| crystal | system | theory | remark | result |
|---|---|---|---|---|
| the reaction CHCOH* → CHCO* + H* on Rh(100) | - | rev-vdW-DF2 | this method missed its lab check | barrier height from the adsorbed reactant to the transition state 1.06 eV; ETS relative to the gas-phase reactant -2.94 eV |
| the reaction chd* → cyclo[CH2CHCHCHCHCH]* + H* on Ru(0001) precovered with 1.9 chd per nm² | 1.59 nm² cell, chd: 1,3-cyclohexadiene | r²SCAN+rVV10//rev-vdW-DF2 | the same calculation in rev-vdW-DF2 missed its lab check on clean surfaces' barriers | barrier height from the adsorbed reactant to the transition state 0.15 eV |
| *Hf(NH₃)Br₃ → *Hf(NH₂)Br₃ + *H on the Hf/N-terminated HfN(100) facet | - | rev-vdW-DF2 | this method missed its lab check; the barrier may be too low, as DFT didn't follow the whole path | barrier height from the adsorbed reactant to the transition state 0.30 eV |
| reaction Ir(hfac)(CO)2* → Ir(CO)2* + hfac* on Ir(211) precovered with 5.5 CH3 per nm² | 1.82 nm² cell, hfac: hexafluoroacetylacetonate | optB88-vdW//rev-vdW-DF2 | the same calculation in rev-vdW-DF2 missed its lab check on clean surfaces' barriers | barrier height from the adsorbed reactant to the transition state 0.46 eV; ETS relative to the gas-phase reactant -2.25 eV; transition-state energy relative to that on the clean surface, both referenced to the gas phase 1.62 eV |
| surface reaction MoO₂F₂_ads → MoO₂F_ads + F_ads on Mo(110) with 10.7 × 10¹⁴ cm⁻² of preadsorbed NH | 1.12 nm² cell | optB88-vdW//rev-vdW-DF2 | the same calculation in rev-vdW-DF2 missed its lab check on clean surfaces' barriers; the layer rearranges into a higher form than its reference, and a lower one may exist; the barrier may be too high, as the path starts above the reactants' lowest state | barrier height from the adsorbed reactant to the transition state 0.89 eV |
| Al(CH₃)₂Cl* → Al(CH₃)₂* + Cl* on Al/Ni-terminated NiAl(110) with 7.5 preadsorbed CH₃ per nm² | 0.94 nm² cell | rev-vdW-DF2 | this method missed its lab check on clean surfaces' barriers; an adsorbed state may be short-lived; the layer has a lower arrangement that the search missed; the barrier may be far too high, as the path may not begin at the reactant's lowest pose; the layer rearranges into a higher form than its reference, and a lower one may exist | barrier height from the adsorbed reactant to the transition state 0.79 eV |
| CH₂OH* dissociation into CH₂* and OH* on the Co/Si-terminated CoSi₂(110) surface | - | rev-vdW-DF2 | this method missed its lab check | barrier height from the adsorbed reactant to the transition state 0.42 eV |
| cleavage of SiH₃CH₃* into SiH₂CH₃* + H* on a tetragonal MoSi₂(112) slab terminated by Si and pre-covered by 4.0 PF₃ per nm² | 1.24 nm² cell | RPBE//rev-vdW-DF2 | the surface itself rearranges; the layer rearranges into a lower form than its reference; the layer has a lower arrangement that the search missed; counts from the reactant's rearranged layer; the top may be too high, as its layer is in a higher form than the reactant's; the search may have missed a lower arrangement of the layer; only an estimate, as no saddle converged; the reactant is unbound in this method, so this means little | barrier height from the adsorbed reactant to the transition state 1.15 eV |
| reaction SiH3N(CH3)2* → N(CH3)2* + SiH3* on Si-terminated PtSi(011) (axes b < a < c) precovered with 3.8 PF3 per nm² | 1.58 nm² cell | optB88-vdW//rev-vdW-DF2 | the same calculation in rev-vdW-DF2 missed its lab check on clean surfaces' barriers; the layer rearranges into a lower form than its reference; the barrier may be far too high, as the path may not begin at the reactant's lowest pose; counts from the reactant's rearranged layer; the top may be too high, as its layer is in a higher form than the reactant's | barrier height from the adsorbed reactant to the transition state 1.17 eV |
| cleavage of CH₃NH₂* into CH₃NH* + H* on a D0₂₃ ZrAl₃(110) slab terminated by Al | - | r²SCAN+rVV10//rev-vdW-DF2 | the same calculation in rev-vdW-DF2 missed its lab check; a stray imaginary mode, so a lower structure may lie near | barrier height from the adsorbed reactant to the transition state 1.23 eV; ETS relative to the gas-phase reactant -0.02 eV |
| reaction RuCp2* → Ru(Cp)* + (Cp)* on Al/Ru-terminated RuAl(110) | - | optB88-vdW//rev-vdW-DF2 | the same calculation in rev-vdW-DF2 missed its lab check; the path may rise further; only an estimate, as no saddle converged | barrier height from the adsorbed reactant to the transition state 1.92 eV; ETS relative to the gas-phase reactant 1.06 eV |
| reaction Cu(hfac)(cod)* → Cu(cyclo[CCH2CH2CHCHCH2CH2CH])(hfac)* + H* on Al-terminated θ-CuAl2(001) precovered with 13.7 H per nm² | 1.83 nm² cell, cod: 1,5-cyclooctadiene, hfac: hexafluoroacetylacetonate | optB88-vdW//rev-vdW-DF2 | the same calculation in rev-vdW-DF2 missed its lab check on clean surfaces' barriers; the surface itself rearranges; the layer rearranges into a higher form than its reference, and a lower one may exist; an adsorbed state may be short-lived; it may split as it lands; the barrier may be too high, as the path starts above the reactants' lowest state; may include a further rebuilding of the surface; a lower path, on which other bonds change too, may exist | barrier height from the adsorbed reactant to the transition state 2.75 eV |
| the reaction SiCl4* → SiCl3* + Cl* on Ni/Si-terminated NiSi(111) precovered with 1.7 CH2CHCH2 per nm² | 1.16 nm² cell | r²SCAN+rVV10//rev-vdW-DF2 | the same calculation in rev-vdW-DF2 missed its lab check on clean surfaces' barriers; DFT didn't follow the whole path | barrier height from the adsorbed reactant to the transition state 0.54 eV; ETS relative to the gas-phase reactant 0.05 eV; transition-state energy relative to that on the clean surface, both referenced to the gas phase -0.11 eV |
| the reaction CH3C(CH)O* → CH3C(C)O* + H* on Pt(111) | - | RPBE//rev-vdW-DF2 | - | barrier height from the adsorbed reactant to the transition state 0.66 eV |